We ran DFT (PBE) on ScTaIr4Pt2 [P4/mmm] and found that its calculated energy band gap is 0.0 eV.
When SrEuTh2P4 [I-4m2, #119] is calculated with DFT (r2SCAN), the ΔE_f is -1.6 eV atom⁻¹.
When Cs2InBi [Ibca, #73] is calculated with hybrid DFT (HSE06), the calculated lowest direct bandgap is 0.61 eV.
We ran r²SCAN+rVV10 on Hf7O11N2 [P1, #1] and found that its ΔE_f is -3.5 eV atom⁻¹.